{"compound": "Ba2Cu(AsO4)2", "space_group": "C2/m, monoclinic", "method": "r2SCAN shifted to the HSE06 gap", "long-wavelength refractive index": 1.68, "electronic dielectric constant": 2.81, "refractive index at a wavelength of 589 nm": 1.70, "long-wavelength birefringence": 0.056, "birefringence at 589 nm": 0.071, "Abbe value": 44}
{"compound": "C6H6MnO6S", "space_group": "Pnma, orthorhombic", "method": "r2SCAN+rVV10", "Pugh's ratio B/G": 2.62, "longitudinal wave velocity [km s⁻¹]": 4.65, "shear-wave speed c_s [km s⁻¹]": 2.34, "v_m [km s⁻¹]": 2.62, "characteristic Debye temperature Θ [K]": 353, "minimum lattice contribution to the thermal conductivity [W/(m·K)]": 1.1}
{"compound": "Fe2NbSn", "space_group": "Fm-3m, cubic", "method": "r2SCAN meta-GGA", "largest sphere-integrated spin magnetic moment [Bohr magnetons]": 2.14}
{"compound": "Ba2In3Bi5", "space_group": "Ibam", "method": "r2SCAN+rVV10", "occupied Bi 6s band centre relative to E_F [eV]": -10.87, "Bi 6p orbital occupancy per atom": 3.5, "occupied Bi 6p band centre relative to E_F [eV]": -2.57}